Simulation summary

TASK run on V_O with NH added, near the amorphous HfO₂/amorphous In₂O₃ interface, within non-crystalline In₂O₃, 1.3 Å from interface no. 1 (remark: one site in one model; a metastable level in HSE06; the glass itself may hold the carrier; the same calculation in HSE06 missed its lab check) finished: Et − Ev (+1/0), a-In₂O₃ = 0.68 eV